Simulation summary

[r2SCAN+U] MnO₂₀Ta₂Ti₇ (Cmmm): net spin moment = 0.0 μB/atom
[GGA-PBE] MgRhRuSc (F4̄3m): net spin moment = 0.0 μB/atom